Crystal, Case, Functional, Remark, QTAIM charge of Kr [e], max. atomic displ. (host atoms) [Å], Glass deformation energy E_def [eV]
amorphous Zr2Al2O7, "one Kr atom, at one cell's lowest site, centred 1.96 Å from the nearest atom of the undisturbed glass, closest contact Kr to O 2.68 Å, at rest", r2SCAN+rVV10, a learned potential made the glass; bonds of the glass change, -0.01, 0.85, 0.78